Calculated properties

MgCdTe₂ (magnesium cadmium telluride) (P4̄m2)
functional: PBE
formation energy: -0.7 eV per atom